Computed values

Fe2Co3Ge (#164) was studied in DFT (PBEsol), where its elastic stiffness constant C13 equals 125.9 GPa, its elastic stiffness constant C33 equals 380.9 GPa, its elastic stiffness constant C44 equals 74.03 GPa, its largest local spin magnetic moment μ_spin equals 2.771 Bohr magnetons, its Poisson's ratio (Hill) equals 0.315 and its isotropic aggregate V_P equals 6.018 km/s.
Within DFT (PBEsol), Fe8Ir (#139) is found to have an elastic stiffness constant C13 of 169.8 GPa, an elastic stiffness constant C33 of 311.9 GPa, an elastic stiffness constant C44 of 131.6 GPa, a largest local spin magnetic moment μ_spin of 2.374 Bohr magnetons, a Poisson's ratio (Hill) of 0.298 and an isotropic aggregate V_P of 5.801 km/s.
CrPd2Au (#123) was studied in DFT (r2SCAN), where its elastic stiffness constant C13 equals 137.1 GPa, its elastic stiffness constant C33 equals 206.8 GPa, its elastic stiffness constant C44 equals 84.09 GPa, its largest local spin magnetic moment μ_spin equals 3.641 Bohr magnetons, its Poisson's ratio (Hill) equals 0.331 and its isotropic aggregate V_P equals 4.359 km/s.
Within DFT (PBEsol), Co4Pt (I4/m) is found to have an elastic stiffness constant C13 of 203.8 GPa, an elastic stiffness constant C33 of 322.9 GPa, an elastic stiffness constant C44 of 153.3 GPa, a largest local spin magnetic moment μ_spin of 1.713 Bohr magnetons, a Poisson's ratio (Hill) of 0.312 and an isotropic aggregate V_P of 5.549 km/s.
Pb4SnSe2Te3 (#12) was studied in DFT (PBEsol) (remark: doubtful: it relaxed to a cell whose proportions differ from the given one's by over 8%), where its elastic stiffness constant C13 equals 37.52 GPa, its elastic stiffness constant C33 equals 68.85 GPa, its elastic stiffness constant C44 equals 46.84 GPa, its Poisson's ratio (Hill) equals 0.253, its isotropic aggregate V_P equals 3.283 km/s and its polycrystalline transverse sound velocity equals 1.889 km/s.
Within DFT (PBEsol), Ga4AlP3As2 (#160) is found to have an elastic stiffness constant C13 of 38.19 GPa, an elastic stiffness constant C33 of 160.4 GPa, an elastic stiffness constant C44 of 41.79 GPa, a Poisson's ratio (Hill) of 0.249, an empirical Vickers hardness estimate of 7.180 GPa and an isotropic aggregate V_P of 5.749 km/s.
ScAg2InO4 (P-3m1) was studied in DFT (PBEsol), where its elastic stiffness constant C13 equals 91.03 GPa, its elastic stiffness constant C33 equals 338.0 GPa, its elastic stiffness constant C44 equals 12.14 GPa and its Poisson's ratio (Hill) equals 0.375.
Rh4CoGa5 (#123) was studied in DFT (PBEsol), where its elastic stiffness constant C13 equals 159.3 GPa, its elastic stiffness constant C33 equals 308.1 GPa, its elastic stiffness constant C44 equals 87.89 GPa, its largest local spin magnetic moment μ_spin equals 0.447 Bohr magnetons, its Poisson's ratio (Hill) equals 0.328 and its isotropic aggregate V_P equals 5.505 km/s.
Within DFT (LDA), Mn2SSe2 (#166) is found to have an elastic stiffness constant C13 of 38.29 GPa, an elastic stiffness constant C33 of 56.70 GPa, an elastic stiffness constant C44 of 31.20 GPa, a largest local spin magnetic moment μ_spin of 2.987 Bohr magnetons, a magneto-crystalline anisotropy energy per atom (positive values indicate an easy axis) of 0.006 meV atom⁻¹ and a K_MCA (> 0 for an easy axis) of 0.056 MJ/m³.
SrMnPdAs2 (#119) was studied in DFT (PBEsol), where its elastic stiffness constant C13 equals 56.76 GPa, its elastic stiffness constant C33 equals 61.56 GPa, its elastic stiffness constant C44 equals 35.35 GPa, its largest local spin magnetic moment μ_spin equals 3.308 Bohr magnetons, its Poisson's ratio (Hill) equals 0.311 and its isotropic aggregate V_P equals 3.908 km/s.
Within optPBE-vdW, Zr2Sn2SSe7 (#156) is found to have an elastic stiffness constant C13 of 8.97 GPa, an elastic stiffness constant C33 of 25.22 GPa, an elastic stiffness constant C44 of 7.46 GPa and a Poisson's ratio (Hill) of 0.237.
Within DFT (PBEsol), TaPt2 (#139) is found to have an elastic stiffness constant C13 of 191.8 GPa, an elastic stiffness constant C33 of 499.8 GPa, an elastic stiffness constant C44 of 104.0 GPa and a Poisson's ratio (Hill) of 0.378.
Co3Ni2Ag (#187) was studied in DFT (r2SCAN), where its elastic stiffness constant C13 equals 103.4 GPa, its elastic stiffness constant C33 equals 298.6 GPa, its elastic stiffness constant C44 equals 44.12 GPa, its largest local spin magnetic moment μ_spin equals 1.935 Bohr magnetons, its Poisson's ratio (Hill) equals 0.339 and its isotropic aggregate V_P equals 5.377 km/s.